DFT results

## TaCo5 in No. 189, cell parameters taken from TaCu5
PBEsol results
magnetic moment: 0.8 μB/atom